DFT results

[DFT (r2SCAN)] orthorhombic Cs₂CaS₂ (Ibam, #72): electron effective mass = 0.36 m_e
[r2SCAN+D3(BJ)] monoclinic Lu₂Ga₂SiGe₃O₁₄ (C2/m, #12): electron effective mass = 0.33 m_e
[AM05] monoclinic Be₂Zn₂S₃Se (Pm, #6): electron effective mass = 0.53 m_e
[PBEsol+D3] trigonal SrTlO₆I (P312, #149): electron effective mass = 0.40 m_e
[DFT (PBEsol)] Sr2SeH2 (P-3m1): electron effective mass = 0.55 m_e
[DFT (r2SCAN)] orthorhombic MgCdO₂ (Pmmn, #59): electron effective mass = 0.25 m_e
[DFT (PBEsol)] tetragonal Na₃AuI₂ (I4/mmm, #139): electron effective mass = 0.61 m_e
[DFT (r2SCAN)] orthorhombic AgInC₄P₂N₂ (Cmm2, #35): electron effective mass = 1.42 m_e
[PBEsol+SOC] NaAg3TiS4 (P-43m): electron effective mass = 0.55 m_e
[DFT (PBEsol)] rhombohedral Cs₂ScInBr₆ (R-3, #148) (remark: doubtful): electron effective mass = 1.00 m_e
[DFT (r2SCAN)] rhombohedral Na₂AgScCl₆ (R-3, #148): electron effective mass = 1.62 m_e
[BLYP] Sn2Zn3Te5 (I-4m2) (remark: doubtful: the gap is so narrow that the bands may be inverted): electron effective mass = 0.37 m_e
[DFT (PBEsol)] CsCdClBr2 (P21/m): electron effective mass = 0.38 m_e
[r2SCAN+rVV10] rhombohedral Cs₂Ge₂O₃ (R-3m, #166): electron effective mass = 0.35 m_e
[DFT (PBEsol)] hexagonal BaCdSe₂ (P6₃/mmc, #194): electron effective mass = 0.14 m_e
[DFT (r2SCAN)] orthorhombic KNa₂As (Pmmn, #59): electron effective mass = 0.12 m_e